Calculated properties

reduced-density amorphous InGaZnO4 (ρ = 5.24 g cm⁻³), O atom (bonded to 1 In, 1 Ga and 1 Zn at 1.87 to 2.07 Å), quenched structure 1, no defects
functional: HSE06 on r2SCAN geometries
remark: such values missed their lab check; a learned potential made the glass; the sign means little, as η is near 1
¹⁷O quadrupole coupling C_Q (eQV_zz/h): -4.62 MHz